Simulation summary

Task: estimate the r2SCAN+rVV10 result for wurtzite ZnO with Sc on 12.5% of the cation sites and compensating vacancies on 6.25% of the cation sites (stress-free, one quasi-random Zn39Sc6O48 cell, single domain) (remark: this method missed its lab check).
Answer: piezoelectric tensor component d<sub>33</sub> 24.2 pm/V, piezoelectric tensor component d<sub>31</sub> -9.5 pm/V, piezoelectric tensor component d<sub>15</sub> -10.6 pm/V and substrate-clamped piezoelectric response d33,f along c 11.79 pm/V

Q: What does hybrid DFT (HSE06) give for polar o-HfO<sub>2</sub> with 12.5% of the cations replaced by Ho and 3.12% of the O sites left vacant as compensation (stress-free, one Hf<sub>28</sub>Ho<sub>4</sub>O<sub>62</sub> SQS, monodomain, 1 = long axis, 3 = polarization direction with fluorite as the nonpolar reference) (remark: not checked against measurements)?
A: The piezoelectric tensor component d<sub>33</sub> is -0.7 pm/V, the piezoelectric tensor component d<sub>31</sub> is 0.1 pm/V, the piezoelectric tensor component d<sub>32</sub> is -2.3 pm/V, the piezoelectric tensor component d<sub>15</sub> is 1.9 pm/V, the piezoelectric tensor component d<sub>24</sub> is 7.3 pm/V and the substrate-clamped piezoelectric response d33,f along c is -1.39 pm/V.

Task: estimate the hybrid DFT (HSE06) result for polar orthorhombic (Pca21) Hf<sub>0.5</sub>Zr<sub>0.5</sub>O<sub>2</sub> with Mg on 3.12% of the cation sites and Ta on 6.25% of the cation sites (stress-free, one Zr<sub>15</sub>Hf<sub>14</sub>Ta<sub>2</sub>MgO<sub>64</sub> SQS, monodomain, 1 = long axis, 3 = polarization direction with fluorite as the nonpolar reference) (remark: not checked against measurements).
Answer: piezoelectric tensor component d<sub>33</sub> -1.7 pm/V, piezoelectric tensor component d<sub>31</sub> -5.1 pm/V, piezoelectric tensor component d<sub>32</sub> -1.9 pm/V, piezoelectric tensor component d<sub>15</sub> -4.2 pm/V, piezoelectric tensor component d<sub>24</sub> 6.5 pm/V and substrate-clamped piezoelectric response d33,f along c -3.48 pm/V

Q: What does DFT (r2SCAN) give for Pca2₁ Hf<sub>0.75</sub>Zr<sub>0.25</sub>O<sub>2</sub> with 3.12% Ti on the cation sites (stress-free, one Hf<sub>23</sub>Zr<sub>8</sub>TiO<sub>64</sub> SQS, monodomain, 1 = long axis, 3 = polarization direction with fluorite as the nonpolar reference) (remark: not checked against measurements)?
A: The piezoelectric tensor component d<sub>33</sub> is -1.9 pm/V, the piezoelectric tensor component d<sub>31</sub> is -5.6 pm/V, the piezoelectric tensor component d<sub>32</sub> is -2.2 pm/V, the piezoelectric tensor component d<sub>15</sub> is -5.0 pm/V, the piezoelectric tensor component d<sub>24</sub> is 6.9 pm/V and the substrate-clamped piezoelectric response d33,f along c is -3.87 pm/V.

Task: estimate the DFT (PBEsol) result for wurtzite Zn0.67Mg0.33O with Si on 4.17% of the cation sites and compensating vacancies on 4.17% of the cation sites (stress-free, one quasi-random Zn28Mg16Si2O48 cell, single domain) (remark: the same calculation in r2SCAN+rVV10 missed its lab check).
Answer: piezoelectric tensor component d<sub>33</sub> 16.7 pm/V, piezoelectric tensor component d<sub>31</sub> -7.0 pm/V, piezoelectric tensor component d<sub>15</sub> -10.9 pm/V and substrate-clamped piezoelectric response d33,f along c 9.00 pm/V

Task: estimate the hybrid DFT (HSE06) result for polar orthorhombic (Pca21) ZrO2 with Ho on 12.5% of the cation sites and compensating vacancies on 3.12% of the O sites (stress-free, one quasi-random Zr28Ho4O62 cell, single domain, axis 1 the long one and 3 along the polarization as counted from fluorite) (remark: not checked against measurements; a more distorted form of the stress-free polar phase is lower).
Answer: piezoelectric tensor component d<sub>33</sub> -0.9 pm/V, piezoelectric tensor component d<sub>31</sub> -1.1 pm/V, piezoelectric tensor component d<sub>32</sub> -2.3 pm/V, piezoelectric tensor component d<sub>15</sub> -0.8 pm/V, piezoelectric tensor component d<sub>24</sub> 9.5 pm/V and substrate-clamped piezoelectric response d33,f along c -2.03 pm/V

Q: What does DFT (PBEsol) give for polar orthorhombic (Pca21) Hf0.5Zr0.5O2 with Se on 1.56% of the anion sites (stress-free, one quasi-random Hf16Zr16O63Se cell, single domain, axis 1 the long one and 3 along the polarization as counted from fluorite) (remark: not checked against measurements)?
A: The piezoelectric tensor component d<sub>33</sub> is -2.2 pm/V, the piezoelectric tensor component d<sub>31</sub> is -2.5 pm/V, the piezoelectric tensor component d<sub>32</sub> is -2.0 pm/V, the piezoelectric tensor component d<sub>15</sub> is -1.7 pm/V, the piezoelectric tensor component d<sub>24</sub> is 8.6 pm/V and the substrate-clamped piezoelectric response d33,f along c is -3.67 pm/V.

Q: What does hybrid DFT (HSE06) give for polar o-ZrO<sub>2</sub> with 12.5% of the cations replaced by Eu and 3.12% of the O sites left vacant as compensation (stress-free, one Zr<sub>28</sub>Eu<sub>4</sub>O<sub>62</sub> SQS, monodomain, 1 = long axis, 3 = polarization direction with fluorite as the nonpolar reference) (remark: not checked against measurements; a more distorted form of the stress-free polar phase is lower; functionals disagree widely)?
A: The piezoelectric tensor component d<sub>33</sub> is -1.1 pm/V and the substrate-clamped piezoelectric response d33,f along c is -2.09 pm/V.

Task: estimate the hybrid DFT (HSE06) result for Pca2₁ Hf<sub>0.75</sub>Zr<sub>0.25</sub>O<sub>2</sub> with 6.25% Ti on the cation sites (stress-free, one Hf<sub>23</sub>Zr<sub>7</sub>Ti<sub>2</sub>O<sub>64</sub> SQS, monodomain, 1 = long axis, 3 = polarization direction with fluorite as the nonpolar reference) (remark: not checked against measurements).
Answer: piezoelectric tensor component d<sub>33</sub> -2.4 pm/V, piezoelectric tensor component d<sub>31</sub> -9.4 pm/V, piezoelectric tensor component d<sub>32</sub> -2.0 pm/V, piezoelectric tensor component d<sub>15</sub> -7.9 pm/V, piezoelectric tensor component d<sub>24</sub> 4.9 pm/V and substrate-clamped piezoelectric response d33,f along c -4.56 pm/V

Task: estimate the DFT (r2SCAN) result for polar o-Hf<sub>0.5</sub>Zr<sub>0.5</sub>O<sub>2</sub> with 12.5% of the cations replaced by Pr and 3.12% of the O sites left vacant as compensation (stress-free, one Hf<sub>14</sub>Zr<sub>14</sub>Pr<sub>4</sub>O<sub>62</sub> SQS, monodomain, 1 = long axis, 3 = polarization direction with fluorite as the nonpolar reference) (remark: not checked against measurements).
Answer: piezoelectric tensor component d<sub>33</sub> -1.3 pm/V, piezoelectric tensor component d<sub>31</sub> -0.8 pm/V, piezoelectric tensor component d<sub>32</sub> -2.6 pm/V, piezoelectric tensor component d<sub>15</sub> 0.9 pm/V, piezoelectric tensor component d<sub>24</sub> 9.2 pm/V and substrate-clamped piezoelectric response d33,f along c -2.48 pm/V

Q: What does DFT (PBEsol) give for Al–Gd co-doped polar o-phase Hf<sub>0.5</sub>Zr<sub>0.5</sub>O<sub>2</sub> (Pca2_1) with Al on 3.12% and Gd on 3.12% of cation sites, compensated by vacancies on 1.56% of O sites (stress-free, one Hf<sub>15</sub>Zr<sub>15</sub>AlGdO<sub>63</sub> SQS, monodomain, 1 = long axis, 3 = polarization direction with fluorite as the nonpolar reference) (remark: not checked against measurements)?
A: The piezoelectric tensor component d<sub>33</sub> is -2.3 pm/V, the piezoelectric tensor component d<sub>31</sub> is -3.0 pm/V, the piezoelectric tensor component d<sub>32</sub> is -2.2 pm/V, the piezoelectric tensor component d<sub>15</sub> is -2.5 pm/V, the piezoelectric tensor component d<sub>24</sub> is 10.7 pm/V and the substrate-clamped piezoelectric response d33,f along c is -3.97 pm/V.

Task: estimate the DFT (PBEsol) result for polar orthorhombic (Pca21) Hf0.25Zr0.75O2 with Ca on 6.25% of the cation sites and compensating vacancies on 3.12% of the O sites (stress-free, one quasi-random Zr23Hf7Ca2O62 cell, single domain, axis 1 the long one and 3 along the polarization as counted from fluorite) (remark: not checked against measurements).
Answer: piezoelectric tensor component d<sub>33</sub> -1.8 pm/V, piezoelectric tensor component d<sub>31</sub> -0.5 pm/V, piezoelectric tensor component d<sub>32</sub> -3.6 pm/V, piezoelectric tensor component d<sub>15</sub> -2.2 pm/V, piezoelectric tensor component d<sub>24</sub> 8.5 pm/V and substrate-clamped piezoelectric response d33,f along c -3.24 pm/V

Q: What does hybrid DFT (HSE06) give for polar o-Hf<sub>0.75</sub>Zr<sub>0.25</sub>O<sub>2</sub> with 6.25% of the cations replaced by Ca and 3.12% of the O sites left vacant as compensation (stress-free, one Hf<sub>23</sub>Zr<sub>7</sub>Ca<sub>2</sub>O<sub>62</sub> SQS, monodomain, 1 = long axis, 3 = polarization direction with fluorite as the nonpolar reference) (remark: not checked against measurements)?
A: The piezoelectric tensor component d<sub>33</sub> is -1.1 pm/V, the piezoelectric tensor component d<sub>31</sub> is -2.5 pm/V, the piezoelectric tensor component d<sub>32</sub> is -2.4 pm/V, the piezoelectric tensor component d<sub>15</sub> is -3.2 pm/V, the piezoelectric tensor component d<sub>24</sub> is 5.4 pm/V and the substrate-clamped piezoelectric response d33,f along c is -2.58 pm/V.

Task: estimate the DFT (r2SCAN) result for Pca2₁ Hf<sub>0.25</sub>Zr<sub>0.75</sub>O<sub>2</sub> with 3.12% Ti on the cation sites (stress-free, one Zr<sub>24</sub>Hf<sub>7</sub>TiO<sub>64</sub> SQS, monodomain, 1 = long axis, 3 = polarization direction with fluorite as the nonpolar reference) (remark: not checked against measurements).
Answer: piezoelectric tensor component d<sub>33</sub> -2.2 pm/V, piezoelectric tensor component d<sub>31</sub> -6.3 pm/V, piezoelectric tensor component d<sub>32</sub> -3.0 pm/V, piezoelectric tensor component d<sub>15</sub> -5.7 pm/V, piezoelectric tensor component d<sub>24</sub> 7.7 pm/V and substrate-clamped piezoelectric response d33,f along c -4.52 pm/V

Q: What does hybrid DFT (HSE06) give for wurtzite-phase AlN in which 25% of the cations are replaced by magnesium and 25% by zirconium, with every second basal cation layer left undoped (fully relaxed Al<sub>24</sub>Mg<sub>12</sub>Zr<sub>12</sub>N<sub>48</sub> supercell, single-domain) (remark: the same calculation in r2SCAN+rVV10 missed its lab check)?
A: The piezoelectric tensor component d<sub>33</sub> is 20.5 pm/V, the piezoelectric tensor component d<sub>31</sub> is -7.5 pm/V, the piezoelectric tensor component d<sub>15</sub> is -5.0 pm/V and the substrate-clamped piezoelectric response d33,f along c is 11.30 pm/V.

Q: What does DFT-LDA give for polar orthorhombic (Pca21) HfO<sub>2</sub> with Y on 3.12% of the cation sites and V on 3.12% of the cation sites (stress-free, one Hf<sub>30</sub>YVO<sub>64</sub> SQS, monodomain, 1 = long axis, 3 = polarization direction with fluorite as the nonpolar reference) (remark: not checked against measurements)?
A: The piezoelectric tensor component d<sub>33</sub> is -4.6 pm/V, the piezoelectric tensor component d<sub>31</sub> is -9.8 pm/V, the piezoelectric tensor component d<sub>32</sub> is -3.4 pm/V, the piezoelectric tensor component d<sub>15</sub> is -8.3 pm/V, the piezoelectric tensor component d<sub>24</sub> is 3.8 pm/V and the substrate-clamped piezoelectric response d33,f along c is -7.28 pm/V.

Q: What does r2SCAN+rVV10 give for polar orthorhombic (Pca21) ZrO<sub>2</sub> with Mg on 6.25% of the cation sites and W on 6.25% of the cation sites (stress-free, one Zr<sub>28</sub>Mg<sub>2</sub>W<sub>2</sub>O<sub>64</sub> SQS, monodomain, 1 = long axis, 3 = polarization direction with fluorite as the nonpolar reference) (remark: not checked against measurements)?
A: The piezoelectric tensor component d<sub>33</sub> is -2.8 pm/V, the piezoelectric tensor component d<sub>31</sub> is -5.2 pm/V, the piezoelectric tensor component d<sub>32</sub> is -2.7 pm/V, the piezoelectric tensor component d<sub>15</sub> is -4.2 pm/V, the piezoelectric tensor component d<sub>24</sub> is 9.0 pm/V and the substrate-clamped piezoelectric response d33,f along c is -5.00 pm/V.

Q: What does DFT (PBEsol) give for S-doped wurtzite Zn<sub>0.67</sub>Mg<sub>0.33</sub>O (8.33% anion substitution) (no applied stress, one SQS realization with cell contents Zn<sub>32</sub>Mg<sub>16</sub>O<sub>44</sub>S<sub>4</sub>, uniformly poled (one domain)) (remark: the same calculation in r2SCAN+rVV10 missed its lab check)?
A: The piezoelectric tensor component d<sub>33</sub> is 13.8 pm/V, the piezoelectric tensor component d<sub>31</sub> is -6.5 pm/V, the piezoelectric tensor component d<sub>15</sub> is -11.5 pm/V and the substrate-clamped piezoelectric response d33,f along c is 7.16 pm/V.

Q: What does DFT (r2SCAN) give for polar o-Hf<sub>0.75</sub>Zr<sub>0.25</sub>O<sub>2</sub> with 12.5% of the cations replaced by Gd and 3.12% of the O sites left vacant as compensation (stress-free, one Hf<sub>21</sub>Zr<sub>7</sub>Gd<sub>4</sub>O<sub>62</sub> SQS, monodomain, 1 = long axis, 3 = polarization direction with fluorite as the nonpolar reference) (remark: not checked against measurements)?
A: The piezoelectric tensor component d<sub>33</sub> is -0.9 pm/V, the piezoelectric tensor component d<sub>31</sub> is 0.1 pm/V, the piezoelectric tensor component d<sub>32</sub> is -2.6 pm/V, the piezoelectric tensor component d<sub>15</sub> is 1.9 pm/V, the piezoelectric tensor component d<sub>24</sub> is 8.5 pm/V and the substrate-clamped piezoelectric response d33,f along c is -1.77 pm/V.

Task: estimate the hybrid DFT (HSE06) result for polar orthorhombic (Pca21) Hf0.75Zr0.25O2 with Si on 3.12% of the cation sites (stress-free, one quasi-random Hf23Zr8SiO64 cell, single domain, axis 1 the long one and 3 along the polarization as counted from fluorite) (remark: not checked against measurements).
Answer: piezoelectric tensor component d<sub>33</sub> -2.3 pm/V, piezoelectric tensor component d<sub>31</sub> -6.6 pm/V, piezoelectric tensor component d<sub>32</sub> -1.2 pm/V, piezoelectric tensor component d<sub>15</sub> -8.2 pm/V, piezoelectric tensor component d<sub>24</sub> 8.1 pm/V and substrate-clamped piezoelectric response d33,f along c -3.98 pm/V

Task: estimate the DFT (r2SCAN) result for polar orthorhombic (Pca21) Hf<sub>0.5</sub>Zr<sub>0.5</sub>O<sub>2</sub> with Mg on 6.25% of the cation sites and Nb on 12.5% of the cation sites (stress-free, one Hf<sub>13</sub>Zr<sub>13</sub>Nb<sub>4</sub>Mg<sub>2</sub>O<sub>64</sub> SQS, monodomain, 1 = long axis, 3 = polarization direction with fluorite as the nonpolar reference) (remark: not checked against measurements).
Answer: piezoelectric tensor component d<sub>33</sub> -1.7 pm/V, piezoelectric tensor component d<sub>31</sub> -7.5 pm/V, piezoelectric tensor component d<sub>32</sub> -2.2 pm/V, piezoelectric tensor component d<sub>15</sub> -5.0 pm/V, piezoelectric tensor component d<sub>24</sub> 8.5 pm/V and substrate-clamped piezoelectric response d33,f along c -4.03 pm/V

Task: estimate the hybrid DFT (HSE06) result for polar orthorhombic (Pca21) HfO<sub>2</sub> with Sr on 6.25% of the cation sites and Mo on 6.25% of the cation sites (stress-free, one Hf<sub>28</sub>Sr<sub>2</sub>Mo<sub>2</sub>O<sub>64</sub> SQS, monodomain, 1 = long axis, 3 = polarization direction with fluorite as the nonpolar reference) (remark: not checked against measurements; uncertain, as one strain is very soft).
Answer: piezoelectric tensor component d<sub>33</sub> -4.1 pm/V, piezoelectric tensor component d<sub>31</sub> -19.1 pm/V, piezoelectric tensor component d<sub>32</sub> -2.3 pm/V, piezoelectric tensor component d<sub>15</sub> -12.1 pm/V and piezoelectric tensor component d<sub>24</sub> 6.8 pm/V

Q: What does DFT (r2SCAN) give for polar orthorhombic (Pca21) Hf0.5Zr0.5O2 with Y on 12.5% of the cation sites and Mo on 6.25% of the cation sites (stress-free, one quasi-random Hf13Zr13Y4Mo2O64 cell, single domain, axis 1 the long one and 3 along the polarization as counted from fluorite) (remark: not checked against measurements)?
A: The piezoelectric tensor component d<sub>33</sub> is -2.8 pm/V, the piezoelectric tensor component d<sub>31</sub> is -7.9 pm/V, the piezoelectric tensor component d<sub>32</sub> is -1.9 pm/V, the piezoelectric tensor component d<sub>15</sub> is -5.9 pm/V, the piezoelectric tensor component d<sub>24</sub> is 7.7 pm/V and the substrate-clamped piezoelectric response d33,f along c is -5.11 pm/V.